Formula  Case  Functional  Remark  Mean energy of the lowest Ti d level in the conduction band (above the valence band edge) [eV]  Bottom of the lowest Ti d level in the conduction band (above the valence band edge) [eV]  Top of the lowest Ti d level in the conduction band (above the valence band edge) [eV]  Filling of the lowest Ti d level in the conduction band [%]  Share on Ti of the lowest Ti d level in the conduction band [%]
cubic In$_{2}$O$_{3}$ (space group Ia-3) in which Ti replaces 1.56% of the In atoms (4.8×10²⁰ cm⁻³)  ordered array of neutral impurities, 6 nearest-neighbor O, pure host's r2SCAN lattice, local symmetry 2, spin-orbit coupling neglected  TASK on r²SCAN geometries  not checked against measurements; another form is close in energy, and other methods may prefer it  4.03  3.84  4.36  0.0  75